[PET-OMat-S (machine-learned potential)] TiTaO4 in Cmc21, at 5 GPa: volume per atom = 12 Å³/atom
[PBE+D3(BJ)] Nb2WMoS8 in Cm, -4.5% uniaxial strain along [001]: volume per atom = 17 Å³/atom